{"formula": "GeSb4SiO7(BO3)2", "sg": "P1", "case": "(1-10) surface", "xc": "DFT (r2SCAN)", "surface energy per unit area [J/m^2]": 0.25}
{"formula": "monoclinic HgS", "sg": "No. 15", "experiment": "HgS (α (trigonal)): band gap 2.0 eV", "xc": "hybrid DFT (HSE06)", "theoretical bandgap energy [eV]": 2.56}